Calculated properties

| Formula | Space group | Case | Functional | Result |
|---|---|---|---|---|
| CO<sub>2</sub> | Pbcn, no. 60 | at p = 2 GPa | HSE06+D3 | longest O bond length in the first coordination shell 1.161 angstrom |
| paramontroseite VO<sub>2</sub> | Pnma, no. 62 | (010) in-plane biaxial strain of -2.4% | r²SCAN | longest O bond length in the first coordination shell 2.070 angstrom; perpendicular strain ε<sub>⊥</sub> along the (010) normal 0.564 % |
| ordered Ba<sub>0.5</sub>Sr<sub>0.5</sub>ZrO<sub>3</sub> | Imm2, no. 44 | uniaxial [100] strain of +2% | r²SCAN | longest O bond length in the first coordination shell 2.119 angstrom; average transverse strain -0.471 % |
| TeO<sub>2</sub> | Ima2, no. 46 | - | r²SCAN | longest O bond length in the first coordination shell 2.104 angstrom |